Simulation summary

The (010) surface of monoclinic NiWO$_{4}$ was studied in the study of adsorption in HSE06 (starting from r2SCAN's structures), where its adsorption energy of H2O by HSE06 equals -0.80 eV, its adsorption energy of NH3 by HSE06 equals -0.99 eV and its adsorption energy of H2O less that of NH3 by HSE06 equals 0.18 eV.